crystal	case	theory	local moment of the impurity atom [μB]	difference in total spin moment between the defective and perfect supercells, M(defect) − M(perfect) [μB]
nickel	(V_Ni–Ag_Ni) defect complex, most stable configuration on the diffusion path	RPBE	0.0	-1.6